Relaxed structures from a DFT study of these cases:
- bis(2,4-dimethylpentadienyl)ruthenium adsorbed on a full inhibitor layer of butanethiol (bound by BuSH → C4H9S* + ½ H2; 6.1 per nm²) on bare Cu(111)
- the reaction [C4H9S]* + Ru(dmpd)2 → dmpd* + [C4H9S]Ru(dmpd) (Ru(dmpd)2 = bis(2,4-dimethylpentadienyl)ruthenium) at a full inhibitor layer of butanethiol (bound by BuSH → C4H9S* + ½ H2; 6.1 per nm²) on bare Cu(111)
- the reaction Ru(dmpd)2 → Ru(dmpd)* + dmpd* (Ru(dmpd)2 = bis(2,4-dimethylpentadienyl)ruthenium) at a full inhibitor layer of butanethiol (bound by BuSH → C4H9S* + ½ H2; 6.1 per nm²) on bare Cu(111)
- the reaction Ru(dmpd)2 → C14H21Ru* + H* (by C-H scission; Ru(dmpd)2 = bis(2,4-dimethylpentadienyl)ruthenium) at a full inhibitor layer of butanethiol (bound by BuSH → C4H9S* + ½ H2; 6.1 per nm²) on bare Cu(111)
- bis(2,4-dimethylpentadienyl)ruthenium adsorbed on a full inhibitor layer of butanethiol (bound by BuSH → C4H9S* + ½ H2; 6.1 per nm²), less one molecule per cell, on bare Cu(111)
- the reaction Ru(dmpd)2 → C14H21Ru* + H* (by C-H scission; Ru(dmpd)2 = bis(2,4-dimethylpentadienyl)ruthenium) at a full inhibitor layer of butanethiol (bound by BuSH → C4H9S* + ½ H2; 6.1 per nm²), less one molecule per cell, on bare Cu(111)
- the reaction [C4H9S]* + Ru(dmpd)2 → dmpd* + [C4H9S]Ru(dmpd) (Ru(dmpd)2 = bis(2,4-dimethylpentadienyl)ruthenium) at a full inhibitor layer of butanethiol (bound by BuSH → C4H9S* + ½ H2; 6.1 per nm²), less one molecule per cell, on bare Cu(111)
- the reaction Ru(dmpd)2 → Ru(dmpd)* + dmpd* (Ru(dmpd)2 = bis(2,4-dimethylpentadienyl)ruthenium) at a full inhibitor layer of butanethiol (bound by BuSH → C4H9S* + ½ H2; 6.1 per nm²), less one molecule per cell, on bare Cu(111)

They can include metastable forms and reference structures, such as a clean host or a free molecule. Learned potentials proposed many of the starting structures, and made any amorphous part.

A slab (C32Cu108H72S8), relaxed in r2SCAN+rVV10 with the first 54 atoms held:
220
Lattice="13.0813 0 0 -6.5407 11.3288 0 0 0 27.5" pbc="T T F"
Cu 2.907 0 6
Cu 7.267 0 6
Cu 11.628 0 6
Cu 0.727 1.259 6
Cu 5.087 1.259 6
Cu 9.448 1.259 6
Cu -1.454 2.518 6
Cu 2.907 2.518 6
Cu 7.267 2.518 6
Cu 0.727 3.776 6
Cu 5.087 3.776 6
Cu 9.448 3.776 6
Cu -1.454 5.035 6
Cu 2.907 5.035 6
Cu 7.267 5.035 6
Cu -3.634 6.294 6
Cu 0.727 6.294 6
Cu 5.087 6.294 6
Cu -1.454 7.553 6
Cu 2.907 7.553 6
Cu 7.267 7.553 6
Cu -3.634 8.811 6
Cu 0.727 8.811 6
Cu 5.087 8.811 6
Cu -5.814 10.07 6
Cu -1.453 10.07 6
Cu 2.907 10.07 6
Cu 1.454 0 8.055
Cu 5.814 0 8.055
Cu 10.174 0 8.055
Cu -0.727 1.259 8.055
Cu 3.634 1.259 8.055
Cu 7.994 1.259 8.055
Cu 1.454 2.518 8.055
Cu 5.814 2.518 8.055
Cu 10.174 2.518 8.055
Cu -0.727 3.776 8.055
Cu 3.634 3.776 8.055
Cu 7.994 3.776 8.055
Cu -2.907 5.035 8.055
Cu 1.454 5.035 8.055
Cu 5.814 5.035 8.055
Cu -0.727 6.294 8.055
Cu 3.634 6.294 8.055
Cu 7.994 6.294 8.055
Cu -2.907 7.553 8.055
Cu 1.454 7.553 8.055
Cu 5.814 7.553 8.055
Cu -5.087 8.811 8.055
Cu -0.727 8.811 8.055
Cu 3.634 8.811 8.055
Cu -2.907 10.07 8.055
Cu 1.454 10.07 8.055
Cu 5.814 10.07 8.055
Cu 0.015 0.005 10.149
Cu 6.508 1.241 10.135
Cu 10.894 1.238 10.082
Cu 2.175 1.254 10.08
Cu 0.006 2.496 10.112
Cu 4.345 2.529 10.106
Cu 8.707 2.517 10.104
Cu 2.18 3.741 10.085
Cu 6.512 3.736 10.121
Cu 10.89 3.754 10.08
Cu -0.025 5.027 10.111
Cu 4.346 5.009 10.089
Cu 8.723 5.025 10.096
Cu -2.192 6.292 10.093
Cu 2.172 6.268 10.064
Cu 6.535 6.299 10.103
Cu -0.004 7.542 10.083
Cu 4.371 7.547 10.106
Cu 8.717 7.535 10.11
Cu -2.196 8.806 10.137
Cu 2.157 8.81 10.089
Cu -4.37 10.065 10.099
Cu -0.004 10.074 10.117
Cu 4.381 10.064 10.144
Cu -2.178 11.313 10.106
Cu 2.158 11.31 10.095
Cu 6.517 8.807 10.177
Cu 2.836 7.542 12.028
Cu 9.454 1.22 12.081
Cu 11.6 2.535 12.095
Cu 0.72 3.812 12.098
Cu -1.457 5.016 12.145
Cu 2.852 5.032 12.084
Cu 7.286 5.003 12.064
Cu 5.106 6.239 12.117
Cu -1.43 7.475 12.115
Cu 0.745 8.799 12.146
Cu 2.898 10.068 12.111
Cu -3.617 11.285 12.119
Cu 0.893 1.318 12.22
Cu 5.018 1.294 12.155
Cu 7.281 2.536 12.18
Cu 9.449 3.71 12.153
Cu 5.079 3.77 12.208
Cu -3.617 6.31 12.167
Cu 0.746 6.26 12.151
Cu 7.254 7.463 12.198
Cu -3.638 8.808 12.157
Cu -5.818 10.107 12.171
Cu -1.458 10.117 12.18
Cu 0.74 11.326 12.211
Cu 5.089 11.314 12.195
Cu 5.047 8.771 12.304
S 2.994 1.988 13.176
S -0.686 1.328 13.887
S -0.731 8.824 13.89
S 9.995 4.974 13.969
Cu 3.588 6.485 14.001
S 7.975 8.725 13.959
S 7.116 1.32 14.055
S 4.848 4.71 14.287
S 3.933 8.635 14.399
H -0.993 4.158 14.904
H 7.088 4.19 14.916
H -3.847 11.141 14.907
H 9.098 0.319 15.016
C 2.76 1.96 14.998
H 9.211 2.094 15.004
H 1.355 9.337 15.028
H 1.764 2.388 15.118
H -1.151 5.925 15.062
H 6.811 5.93 15.07
C 8.553 1.246 15.22
C -1.673 4.971 15.175
H -3.602 7.328 15.202
H -3.051 9.007 15.195
C 6.384 4.945 15.278
C -3.92 8.365 15.346
C 0.31 9.308 15.342
H 3.485 2.678 15.391
H 6.634 10.987 15.396
C 12.378 0.401 15.484
H 4.877 11.211 15.528
H 5.033 0.74 15.638
H -0.017 10.323 15.568
C 2.891 0.589 15.653
H 5.531 7.443 15.768
H 5.799 9.177 15.837
C 5.032 8.406 15.87
C 4.25 0.379 16.314
H 2.11 0.486 16.415
H 0.675 7.452 16.354
H 0.404 1.91 16.543
C 0.095 8.369 16.514
H -2.109 10.637 16.45
C 8.031 1.28 16.648
H 10.311 3.829 16.615
C -2.252 4.794 16.566
H -0.957 8.067 16.563
C -0.503 1.313 16.677
H 11.751 2.026 16.732
C 6.063 4.74 16.749
H -3.026 5.552 16.725
C -4.562 8.584 16.701
H 7.308 0.47 16.785
H 7.476 2.21 16.813
H 7.665 7.912 16.818
H -4.964 9.601 16.759
H 5.662 3.728 16.88
H 5.26 5.425 17.05
H 3.426 7.728 17.129
C 4.224 8.482 17.15
H 3.721 9.456 17.195
H 8.068 4.244 17.351
H 9.712 0.23 17.458
H 7.677 5.934 17.533
H 9.835 1.97 17.601
H 4.066 2.139 17.576
H -0.48 4.089 17.573
H -0.673 5.829 17.591
C 4.34 1.083 17.664
C 9.135 1.133 17.687
C -1.221 4.887 17.684
C 7.27 4.925 17.662
H -3.109 7.384 17.747
C 0.487 9.026 17.836
H -2.769 9.1 17.78
H 1.514 9.399 17.767
C -3.58 8.367 17.852
H -6.117 11.135 17.897
C 12.685 0.528 17.982
H -0.148 9.907 17.988
H 5.347 1.042 18.086
H 5.235 11.265 18.129
H 3.653 0.628 18.384
H 5.544 7.303 18.371
C 5.081 8.295 18.397
H 5.906 9.013 18.38
H 0.991 7.21 18.91
C 0.354 8.09 19.029
C 8.605 1.058 19.112
H 0.751 2.011 19.07
C 6.926 4.689 19.127
C -1.879 4.807 19.056
H -0.676 7.739 19.138
H 7.923 0.213 19.233
C -0.164 1.424 19.189
H 10.622 3.885 19.16
H -2.571 5.64 19.206
C -4.247 8.472 19.217
H -0.99 2.125 19.322
H 6.494 3.694 19.268
H 8.051 7.718 19.33
H 8.057 1.967 19.371
H -4.712 9.453 19.352
H 6.189 5.414 19.482
H 3.469 7.73 19.736
C 4.278 8.463 19.68
H 3.822 9.456 19.725
H 9.416 0.941 19.835
H 7.808 4.767 19.766
H -1.143 4.832 19.862
H -3.526 8.332 20.025
H 0.64 8.586 19.959
H -0.07 0.841 20.108
H 4.903 8.342 20.567

A slab (C46Cu108H94RuS8), relaxed in r2SCAN+rVV10 with the first 54 atoms held:
257
Lattice="13.0813 0 0 -6.5407 11.3288 0 0 0 32.5" pbc="T T F"
Cu 2.907 0 6
Cu 7.267 0 6
Cu 11.628 0 6
Cu 0.727 1.259 6
Cu 5.087 1.259 6
Cu 9.448 1.259 6
Cu -1.454 2.518 6
Cu 2.907 2.518 6
Cu 7.267 2.518 6
Cu 0.727 3.776 6
Cu 5.087 3.776 6
Cu 9.448 3.776 6
Cu -1.454 5.035 6
Cu 2.907 5.035 6
Cu 7.267 5.035 6
Cu -3.634 6.294 6
Cu 0.727 6.294 6
Cu 5.087 6.294 6
Cu -1.454 7.553 6
Cu 2.907 7.553 6
Cu 7.267 7.553 6
Cu -3.634 8.811 6
Cu 0.727 8.811 6
Cu 5.087 8.811 6
Cu -5.814 10.07 6
Cu -1.453 10.07 6
Cu 2.907 10.07 6
Cu 1.454 0 8.056
Cu 5.814 0 8.056
Cu 10.174 0 8.056
Cu -0.727 1.259 8.056
Cu 3.634 1.259 8.056
Cu 7.994 1.259 8.056
Cu 1.454 2.518 8.056
Cu 5.814 2.518 8.056
Cu 10.174 2.518 8.056
Cu -0.727 3.776 8.056
Cu 3.634 3.776 8.056
Cu 7.994 3.776 8.056
Cu -2.907 5.035 8.056
Cu 1.454 5.035 8.056
Cu 5.814 5.035 8.056
Cu -0.727 6.294 8.056
Cu 3.634 6.294 8.056
Cu 7.994 6.294 8.056
Cu -2.907 7.553 8.056
Cu 1.454 7.553 8.056
Cu 5.814 7.553 8.056
Cu -5.087 8.811 8.056
Cu -0.727 8.811 8.056
Cu 3.634 8.811 8.056
Cu -2.907 10.07 8.056
Cu 1.454 10.07 8.056
Cu 5.814 10.07 8.056
Cu 2.165 6.264 10.035
Cu 0.021 0.002 10.132
Cu 6.535 1.245 10.13
Cu 10.893 1.243 10.124
Cu 2.168 1.26 10.1
Cu 0.008 2.495 10.093
Cu 4.342 2.526 10.098
Cu 8.716 2.519 10.111
Cu 2.18 3.739 10.098
Cu 6.501 3.743 10.131
Cu 10.887 3.747 10.091
Cu -0.018 5.03 10.107
Cu 4.329 5.009 10.12
Cu 8.717 5.023 10.101
Cu -2.196 6.302 10.093
Cu 6.529 6.301 10.109
Cu 0.006 7.525 10.105
Cu 4.378 7.524 10.081
Cu 8.72 7.536 10.116
Cu -2.192 8.806 10.14
Cu 2.148 8.832 10.087
Cu -4.358 10.074 10.106
Cu -0.01 10.068 10.093
Cu 4.363 10.058 10.122
Cu -2.181 11.319 10.096
Cu 2.189 11.31 10.106
Cu 6.529 8.812 10.159
Cu 2.847 7.549 11.949
Cu 2.923 0.011 12.131
Cu 9.485 1.242 12.14
Cu 5.089 1.292 12.123
Cu -1.427 2.569 12.128
Cu 0.7 3.802 12.076
Cu -1.459 5.035 12.101
Cu 2.819 5.019 12.1
Cu 7.268 5.017 12.066
Cu -1.429 7.482 12.142
Cu 0.713 8.79 12.146
Cu 5.113 11.246 12.147
Cu 0.739 11.269 12.135
Cu 0.822 1.325 12.232
Cu 7.257 2.581 12.175
Cu 9.467 3.753 12.184
Cu 5.088 6.222 12.17
Cu -3.62 6.312 12.186
Cu 0.753 6.257 12.204
Cu 7.261 7.475 12.187
Cu 5.078 8.743 12.2
Cu -3.62 8.823 12.167
Cu -5.788 10.127 12.165
Cu -1.453 10.143 12.16
Cu 2.915 10.056 12.193
Cu 5.025 3.745 12.254
S 3.175 1.98 13.254
H 1.934 5.678 13.457
S 7.999 1.272 13.875
S 12.242 1.273 13.891
S -0.825 8.806 13.909
S 7.962 8.794 13.938
S 9.916 5.039 14.036
Cu 3.336 6.524 14.03
S 3.697 8.752 14.1
S 4.883 4.932 14.259
H -0.97 5.892 14.642
H -1.037 4.121 14.746
H 7.137 4.418 14.776
H 6.902 6.168 14.788
C -1.573 5.045 14.985
H 4.835 0.25 15.085
C 3.415 1.849 15.071
H 5.561 1.848 15.079
C 6.477 5.219 15.126
H 1.012 9.678 15.201
H 9.814 0.704 15.334
H 9.547 2.459 15.265
H -3.619 7.556 15.336
H 0.948 7.912 15.279
C 0.347 8.823 15.346
H -3.212 9.277 15.332
H 5.364 9.972 15.339
H 2.597 1.238 15.436
C 9.056 1.488 15.376
H 0.74 2.242 15.415
C -4.033 8.565 15.428
H 0.763 0.463 15.469
C 0.117 1.346 15.474
C 4.74 1.262 15.502
H 3.292 2.869 15.451
C 4.812 9.051 15.543
H 5.523 8.223 15.557
C -1.849 5.148 16.472
H 7.693 0.425 16.624
C 8.195 1.399 16.618
H 7.401 2.151 16.565
C 6.352 5.177 16.637
C -0.426 8.911 16.648
H -1.044 9.815 16.636
H 11.656 0.497 16.699
C -0.765 1.37 16.706
H 11.666 2.25 16.683
H -2.397 6.073 16.683
H -1.119 8.066 16.723
H 7.411 8.091 16.75
C -4.806 8.763 16.72
H -5.214 9.781 16.745
H 10.575 4.328 16.785
H 8.332 5.98 16.815
C 3.989 9.121 16.814
H 3.344 10.007 16.776
H 8.256 4.247 16.922
H 3.317 8.255 16.856
C 4.852 1.208 17.028
H 5.791 4.29 16.951
H 0.093 5.928 16.966
H 5.776 6.039 16.997
H -0.023 4.186 17.064
H -3.245 11.035 17.148
C 7.749 5.161 17.249
H 5.745 0.641 17.292
C -0.566 5.111 17.287
H 5.01 2.218 17.425
C 3.641 0.582 17.703
H 1.24 9.725 17.741
H 2.809 1.284 17.761
H -2.985 9.049 17.84
H 9.788 0.841 17.95
C 8.973 1.57 17.917
H 9.451 2.557 17.932
H 3.315 3.812 17.921
H 1.048 7.998 17.931
C 0.488 8.939 17.87
H 0.724 0.482 17.967
C 0.07 1.361 17.985
H 0.735 2.234 17.999
H 1.955 5.07 17.998
H -3.693 7.465 18.034
C -3.939 8.529 17.958
H 5.6 9.929 18.009
C 4.835 9.147 18.082
H 5.378 8.199 18.166
C 2.848 4.643 18.434
H 3.869 0.262 18.72
C -0.835 5.207 18.781
C 7.766 5.253 18.765
H -1.266 6.177 19.043
C 8.089 1.405 19.145
H 7.255 2.111 19.127
H -1.551 4.442 19.093
H 7.297 6.179 19.108
H -0.814 10.13 19.13
H 7.665 0.398 19.188
H 7.215 4.426 19.217
H 8.788 5.23 19.155
C -4.609 8.997 19.244
C -0.275 9.179 19.166
H -4.791 10.075 19.216
H 11.655 0.468 19.278
C -0.768 1.336 19.255
H 11.689 2.228 19.338
H -1.012 8.393 19.347
C 3.98 9.354 19.325
H 3.451 10.31 19.288
H 0.075 5.067 19.367
H 7.51 8.505 19.396
H 3.232 8.564 19.405
C 3.397 5.149 19.6
H 4.783 3.544 19.906
H 1.779 6.555 19.873
H 0.399 9.211 20.024
H -0.134 1.287 20.141
H 8.65 1.571 20.068
H -3.985 8.788 20.115
H 4.58 9.332 20.238
C 4.506 4.522 20.303
C 2.717 6.217 20.312
H 2.803 1.389 20.393
H 5.377 5.13 20.508
H 4.48 1.549 20.946
C 3.45 1.397 21.272
H -0.522 4.084 21.433
H 1.054 2.38 21.479
C 3.057 6.784 21.556
H 3.401 0.409 21.744
H 1.069 7.619 21.821
H 2.393 8.791 21.834
Ru 3.051 4.608 21.89
H 5.188 6.34 21.862
C 2.098 7.784 22.146
C 1.679 2.869 22.221
C 3.037 2.455 22.26
H -0.283 5.587 22.34
C 4.208 6.377 22.316
C -0.232 4.498 22.398
H 5.05 2.83 22.839
C 1.143 4.051 22.815
C 4.024 3.095 23.078
H -0.969 4.179 23.141
H 2.134 7.764 23.235
H 4.226 6.743 23.338
C 1.908 4.809 23.744
H 1.491 5.777 24.008
H 3.862 3.262 24.133
H 2.432 4.331 24.559

A slab (C46Cu108H94RuS8), relaxed in r2SCAN+rVV10 with the first 54 atoms held:
257
Lattice="13.0813 0 0 -6.5407 11.3288 0 0 0 32.5" pbc="T T F"
Cu 2.907 0 6
Cu 7.267 0 6
Cu 11.628 0 6
Cu 0.727 1.259 6
Cu 5.087 1.259 6
Cu 9.448 1.259 6
Cu -1.454 2.518 6
Cu 2.907 2.518 6
Cu 7.267 2.518 6
Cu 0.727 3.776 6
Cu 5.087 3.776 6
Cu 9.448 3.776 6
Cu -1.454 5.035 6
Cu 2.907 5.035 6
Cu 7.267 5.035 6
Cu -3.634 6.294 6
Cu 0.727 6.294 6
Cu 5.087 6.294 6
Cu -1.454 7.553 6
Cu 2.907 7.553 6
Cu 7.267 7.553 6
Cu -3.634 8.811 6
Cu 0.727 8.811 6
Cu 5.087 8.811 6
Cu -5.814 10.07 6
Cu -1.453 10.07 6
Cu 2.907 10.07 6
Cu 1.454 0 8.056
Cu 5.814 0 8.056
Cu 10.174 0 8.056
Cu -0.727 1.259 8.056
Cu 3.634 1.259 8.056
Cu 7.994 1.259 8.056
Cu 1.454 2.518 8.056
Cu 5.814 2.518 8.056
Cu 10.174 2.518 8.056
Cu -0.727 3.776 8.056
Cu 3.634 3.776 8.056
Cu 7.994 3.776 8.056
Cu -2.907 5.035 8.056
Cu 1.454 5.035 8.056
Cu 5.814 5.035 8.056
Cu -0.727 6.294 8.056
Cu 3.634 6.294 8.056
Cu 7.994 6.294 8.056
Cu -2.907 7.553 8.056
Cu 1.454 7.553 8.056
Cu 5.814 7.553 8.056
Cu -5.087 8.811 8.056
Cu -0.727 8.811 8.056
Cu 3.634 8.811 8.056
Cu -2.907 10.07 8.056
Cu 1.454 10.07 8.056
Cu 5.814 10.07 8.056
Cu 2.17 6.266 10.04
Cu 6.505 1.244 10.134
Cu 10.889 1.242 10.091
Cu 2.181 1.251 10.063
Cu -0.002 2.502 10.098
Cu 4.339 2.533 10.098
Cu 8.7 2.522 10.123
Cu 2.177 3.74 10.087
Cu 6.508 3.734 10.126
Cu 10.894 3.735 10.098
Cu -0.012 5.033 10.115
Cu 4.335 5.017 10.107
Cu 8.727 5.022 10.098
Cu -2.188 6.293 10.098
Cu 6.536 6.297 10.114
Cu 0.012 7.529 10.107
Cu 4.383 7.532 10.08
Cu 8.727 7.531 10.119
Cu -2.184 8.802 10.141
Cu 2.15 8.833 10.079
Cu -4.359 10.061 10.103
Cu -0.007 10.084 10.109
Cu 4.366 10.068 10.13
Cu -6.528 11.326 10.137
Cu -2.187 11.315 10.108
Cu 2.165 11.308 10.128
Cu 6.53 8.805 10.155
Cu 2.85 7.569 11.945
Cu 9.447 1.242 12.091
Cu 0.845 1.327 12.145
Cu 4.981 1.32 12.137
Cu 0.705 3.785 12.092
Cu -1.452 4.995 12.112
Cu 2.822 5.012 12.082
Cu 7.285 4.995 12.061
Cu -1.417 7.454 12.14
Cu 0.713 8.82 12.14
Cu -3.645 11.307 12.139
Cu 7.278 0.013 12.221
Cu -1.403 2.503 12.167
Cu 7.251 2.528 12.217
Cu 9.462 3.712 12.186
Cu 5.049 3.778 12.201
Cu 5.085 6.244 12.165
Cu -3.609 6.295 12.181
Cu 0.764 6.257 12.208
Cu 7.264 7.465 12.19
Cu -3.615 8.81 12.167
Cu 5.077 8.771 12.196
Cu -5.811 10.125 12.16
Cu -1.456 10.149 12.165
Cu 2.9 10.085 12.197
Cu 5.126 11.305 12.177
S 2.994 1.983 13.254
H 1.893 5.623 13.452
S -0.846 8.763 13.891
S 7.985 8.759 13.932
S 11.458 1.243 14.021
S 9.918 5.003 14.015
Cu 3.261 6.511 14.017
S 6.904 1.282 14.08
S 3.672 8.73 14.082
S 4.844 4.944 14.198
H 7.093 4.424 14.722
H -0.993 5.848 14.715
H -1.054 4.072 14.756
H 6.851 6.175 14.781
H 0.36 0.318 15.038
H 0.419 2.089 15.014
C -1.597 4.986 15.013
H -2.749 11.158 14.962
H 8.981 0.626 15.137
C 3.367 1.919 15.054
H 4.369 2.351 15.127
C 6.427 5.214 15.086
C -0.221 1.226 15.218
H 8.77 2.378 15.165
H 0.954 7.805 15.188
H 1.007 9.575 15.19
C 8.262 1.423 15.334
H -3.783 7.315 15.319
C 0.35 8.709 15.307
H 5.391 9.877 15.313
C -4.068 8.365 15.429
H -3.165 8.972 15.356
H 2.673 2.611 15.537
H 5.47 8.124 15.547
C 4.799 8.985 15.527
C 3.33 0.533 15.665
H 2.294 0.213 15.791
C -1.939 5.033 16.488
C 12.299 1.268 16.627
C 6.281 5.124 16.592
C -0.404 8.744 16.619
H -1.063 9.616 16.614
H 5.164 0.451 16.735
C 7.692 1.322 16.736
H 11.67 2.159 16.742
H 10.48 4.195 16.735
H -2.51 5.944 16.7
H -1.056 7.866 16.698
C -4.825 8.642 16.715
H -5.161 9.685 16.716
H 3.368 10.021 16.726
H 11.634 0.411 16.776
H 8.272 5.875 16.828
H 7.348 8.032 16.761
C 3.984 9.115 16.796
H 7.212 0.344 16.857
H 6.902 2.071 16.874
H 8.155 4.142 16.857
H 5.703 4.232 16.861
H 3.287 8.273 16.874
C 4.102 0.459 16.986
H 5.719 5.986 16.975
H -0.037 5.817 17.131
H -0.146 4.071 17.196
C 7.668 5.052 17.219
C -0.711 4.991 17.387
H 0.975 2.117 17.517
H -2.655 10.825 17.458
H 0.93 0.37 17.561
H 4.071 2.557 17.589
H 9.557 0.769 17.653
C 0.309 1.264 17.687
H 9.211 2.479 17.743
H 1.241 9.633 17.682
C 8.749 1.488 17.823
H -2.99 8.845 17.826
C 0.518 8.824 17.833
H 1.112 7.906 17.917
H 5.683 9.854 17.909
C 3.868 1.567 18.006
C -3.973 8.386 17.959
H -3.79 7.312 18.065
C 4.843 9.165 18.057
H 3.712 4.947 18.221
H 5.284 8.176 18.228
H 2.848 1.576 18.392
H 1.892 5.275 18.379
C 7.664 5.08 18.736
C 2.9 5.432 18.745
H 4.54 1.428 18.856
C -1.104 5.069 18.856
C -0.237 1.306 19.105
H -1.813 4.276 19.11
H 7.044 4.276 19.139
H 8.673 4.957 19.141
H -1.592 6.023 19.078
H 7.264 6.024 19.114
C -0.249 9.073 19.124
H -0.828 9.999 19.061
H 3.612 10.581 19.144
C 8.169 1.295 19.218
C -4.619 8.925 19.229
H -4.752 10.01 19.168
H 7.776 0.283 19.341
H 12.193 0.452 19.301
H -0.82 2.213 19.274
H -0.951 8.261 19.336
C 4.037 9.584 19.279
H 7.346 1.992 19.397
H 7.477 8.483 19.394
H -0.243 4.965 19.518
H 3.214 8.891 19.46
H 0.568 1.284 19.844
C 3.152 6.194 19.882
H 8.919 1.458 19.995
H 0.428 9.156 19.976
H 5.193 5.585 20.096
H -4.006 8.715 20.108
H 1.052 6.6 20.174
H 4.654 9.606 20.18
H 4.958 3.049 20.333
C 4.45 6.251 20.528
C 2.033 6.768 20.611
H 4.859 7.226 20.766
H 0.566 3.335 21.022
H 2.806 2.587 21.26
C 5.356 3.113 21.348
H 6.237 3.754 21.339
H 5.682 2.113 21.65
C 2.044 7.354 21.893
C 2.984 3.235 22.116
C 0.487 3.571 22.082
Ru 3.163 5.454 22.069
H -0.105 7.087 22.086
H -0.175 4.43 22.201
C 4.333 3.63 22.326
H 4.106 8.015 22.266
H 0.483 8.73 22.373
C 0.71 7.669 22.519
H 0.013 2.723 22.587
C 1.832 3.858 22.694
C 3.235 7.526 22.676
H 5.734 4.977 23.19
C 4.72 4.605 23.301
H 0.739 7.496 23.595
H 3.057 7.768 23.719
C 1.957 4.766 23.78
H 1.051 5.302 24.046
H 4.399 4.541 24.329
H 2.593 4.546 24.625
